Calculated properties

VPd₅P in P4/mmm, No. 123 was studied in r2SCAN, where its ρλ along the worst axis equals 23.5 ×10⁻¹⁶ Ω m² and its spin polarisation of the current equals -5 %. Within r2SCAN+rVV10, C₁₄H₁₂BrClOS in P1, No. 1 is found to have a second-order elastic constant C45 of 0.3 GPa, a second-order elastic constant C46 of -1.1 GPa and a second-order elastic constant C56 of -0.2 GPa.